DFT results

SevenNet-l3i5 (machine-learned potential) predicts that ScTaO4 (C2/m) has a lowest q = 0 optical phonon frequency ν_opt (minus sign if imaginary) of 66.42 cm⁻¹.

r²SCAN gives Ga2SeS (P2/m, monoclinic) a mean atomic volume of 24.7 Å3/atom.